Calculations on Li₂PdSn₂ in I4₁/amd with r2SCAN meta-GGA yield a ΔHf of -0.50 eV/atom. With r²SCAN, for the best-conducting or the mean polarisation, we obtain for HfTe3 in Pmmn an Epl of the lowest plasmon mode (best-conducting or average polarization) of 17.71 eV. Calculations on MgPdIn in F-43m with r²SCAN, from the optical spectrum yield a plasma frequency of the conduction electrons of 7.68 eV. Calculations on Mg₂ZnAs₂ in I-42d with r²SCAN+rVV10 yield a total magnetic moment per atom of 0.00 μ_B/atom.